Within HSE06 hybrid DFT, a Ge dangling bond back-bonded to three Ge atoms near the Al₂O₃/Ge(001) interface (0.6 Å into the Ge from interface 2, the lower (001) face of Ge against Al2O3, total charge 0, reaction: Ge• + H2 → Ge-H + H) (remark: one path at one site in one model; an end point may not be fully relaxed; not checked against measurements) is found to have a ΔE(∞), reactants and products each at infinite separation of 1.55 eV.

Within ωB97M-V/SMD//B3LYP-D4, the reaction SiH₃-OH + H2O (Si–O cleavage, aq) (3 further explicit waters, in pure water, associative path) (remark: this method missed its lab check; the change with temperature is unreliable) is found to have an activation free energy at 80 °C (largest rise from the reactants or any earlier minimum) of 103.1 kJ mol⁻¹, a log10 of the per-bond transition state theory rate in s⁻¹ at 80 °C in pure H2O of -2.4, an activation free energy at 160 °C (largest rise from the reactants or any earlier minimum) of 115.9 kJ mol⁻¹ and a log10 of the per-bond transition state theory rate in s⁻¹ at 160 °C in pure H2O of -1.0.